Computed values

When one triplet O2 molecule in amorphous SiO2 (at one cell's lowest site, centred 3.03 Å from the nearest atom of the undisturbed glass, closest contact O to O 3.00 Å, at rest) is calculated with r²SCAN+rVV10 (remark: a learned potential made the glass; the search can miss sites where the gas takes an electron or reacts), the QTAIM charge of the molecule is -0.02 e, the fraction of the free-molecule spin retained on the molecule is 0.99, the bond length of the molecule is 1.224 Å, the largest atomic displacement u_max (glass atoms only) is 0.06 Å and the strain energy E_strain of the host glass is 0.01 eV.

When a surface Al atom (bonded to 6 Ni and 2 Al, and to O of the adsorbate; 0.2 Å above the adsorbate-free surface's top heavy atom) beside intact adsorbed MeOH on clean NiAl(110) surface (adsorption density 1.08 nm⁻²) is calculated with RPBE ΔSCF on r²SCAN+rVV10 geometries (remark: its lab check passed, but had no case like this; its calibration, in a metal, may not carry over), the aluminum 2p3/2 electron binding energy below the Fermi level after calibration against a single experimental peak is 72.88 eV.